Simulation summary

[r2SCAN shifted to the HSE06 gap] KNpO4 (No. 14): onset of direct absorption at 1 per μm = 3.81 eV, calculated onset above band gap = 0.48 eV, onset of direct absorption at 10 per μm = 3.97 eV, direct absorption at 589 nm = 0.00 per μm, efficiency of an ideal solar cell 0.5 μm thick by direct absorption = 0.6 %
[r2SCAN+U] K3LiV2Cl9 (No. 12): largest spin moment within a sphere = 2.11 μB